First-principles data

ordered Mg0.25Cd0.25Zn0.5Se (No. 8), substitutional antimony impurity at the selenium site (next to 1 Cd, 1 Mg and 2 Zn), 1 in 16 by RS-DDH → calculated energy of the lowest unoccupied state relative to the highest occupied state 1.037 eV, total magnetic moment per cell 1 μB, maximum site-projected spin moment 0.405 μB
beta-GaTe, substitutional beryllium impurity at the tellurium site, 25% Be by HSE → calculated energy of the lowest unoccupied state relative to the highest occupied state 0.000 eV
ordered Hf0.5Zr0.5S1.5Te0.5 (No. 10), neutral sulfur antisite on the tellurium site, 24-atom cell by rVV10 → calculated energy of the lowest unoccupied state relative to the highest occupied state 0.000 eV
stannite Cu2HgGeTe4, neutral interstitial hydrogen atom, 32-atom cell by HSE → calculated energy of the lowest unoccupied state relative to the highest occupied state 0.000 eV
Sb4Te3 (R-3m) by HSE → calculated energy of the lowest unoccupied state relative to the highest occupied state 0.026 eV
ZrSnS3Se (No. 156), substitutional tantalum impurity at the zirconium site (site 2 of 2), 1 in 6 by HSE06+D3(BJ) → calculated energy of the lowest unoccupied state relative to the highest occupied state 0.000 eV
ScAgTiS4 (No. 74), substitutional antimony impurity at the titanium site, 1 in 4 by GGA-PBEsol → calculated energy of the lowest unoccupied state relative to the highest occupied state 0.000 eV
CaAgBi (No. 36) by BLYP → calculated energy of the lowest unoccupied state relative to the highest occupied state 0.037 eV
ordered Sc0.625In0.375N (No. 99) by GGA-PBEsol → calculated energy of the lowest unoccupied state relative to the highest occupied state 0.107 eV
Ge7S2SeTe4 (No. 8), neutral vacant sulfur site (site 1 of 2), 42-atom cell by BEEF-vdW → calculated energy of the lowest unoccupied state relative to the highest occupied state 0.030 eV
ordered In0.875Ga0.125As (No. 8), substitutional cadmium impurity at the indium site (site 4 of 5), 14.3% Cd by r²SCAN → calculated energy of the lowest unoccupied state relative to the highest occupied state 0.000 eV
Y6RuI10 (No. 2), neutral vacant yttrium site (site 2 of 3), 34-atom cell by CAM-B3LYP → calculated energy of the lowest unoccupied state relative to the highest occupied state 2.952 eV, total magnetic moment per cell 1 μB, maximum site-projected spin moment 0.142 μB